DFT results

crystal & symmetry & system & method & remark & result \\
\hline
polar orthorhombic HfO2 (space group 29) with cation-site Mg at 6.25% and compensating O vacancies on 3.12% of the O sublattice & - & (111) film at +2% biaxial strain, one quasi-random Hf30Mg2O62 cell & LDA & not checked against measurements & tr(ε^S)/3 (static, relative) 23.9; static dielectric constant normal to the film at fixed strain 24.2; orientationally averaged ε_∞ 5.00; ε_a at fixed strain (static, long axis) 20.7; clamped static relative permittivity along b 25.1; ε_cc(0) at fixed strain, c being the polar axis 25.7 \\
anatase TiO2 & I41/amd & Y on Ti's site next to interstitial H, in its lowest form at each charge & DD-r2SCAN & not checked against measurements & relaxation volume in charge state 0 16.9 Å^3; strain derivative of the formation energy in charge state 0 under tensile biaxial strain in the (001) plane -225 meV/%; strain derivative of the defect formation energy for uniaxial stress along [100] (tensile strain positive), charge state 0, minimum over defect orientations -136 meV/%; dE_f/dε for uniaxial stress ∥ [100] (ε > 0 in tension, q = 0, max. over orientations) -45 meV/% \\
cyclo[CH2CH2CH2CH2CH2CH2]* → cyclo[CH2CH2CH2CH2CH2CH]* + H* on Cu(111) & - & - & RPBE//rev-vdW-DF2 & - & E_TS relative to the gas-phase reactant 2.13 eV \\
Ir(111) with adsorbed CH3OH & - & - & rev-vdW-DF2 & - & minimum adsorbate–surface O–Ir distance 2.25 Å; C–H bond length in the adsorbate 1.10 Å; C–O bond length in the adsorbate 1.45 Å; O–H bond length in the adsorbate 0.98 Å \\
elementary step CHC* + * → CH* + C* on Pt(111) & - & - & RPBE//rev-vdW-DF2 & - & forward activation barrier from the adsorbed reactant 0.81 eV \\
LaPdCd & P-62m & r2SCAN structure & r²SCAN & - & ⟨v_F⟩ 4.10 ×10⁵ m/s \\
Co & P63/mmc & free-standing 1.39 nm thick (0001) film, 7 atomic layers, 300 K, current along [11-20] & RPBE on rescaled PBEsol geometries & not checked against measurements & ballistic conductance per unit width G/W 20.7 G₀/nm; area-normalized ballistic conductance 1.13 ×10¹⁵ S/m²; ballistic conductance per area normalized to the bulk value 1.06; σ/σ_bulk in the constant relaxation time approximation with τ = τ_bulk 1.09; G↑/(G↑ + G↓) in the ballistic limit (↑ = majority spin) 45 % \\
NH2 adsorbed on Mo(110) with an F precoverage of 7.1 nm⁻² & - & 1.12 nm² cell & rev-vdW-DF2 & - & adsorbate net charge from Bader charge analysis -0.37 e; ΔWF on adsorption -0.38 eV; highest adsorbate normal-mode frequency (harmonic approximation) 3414 cm-1 \\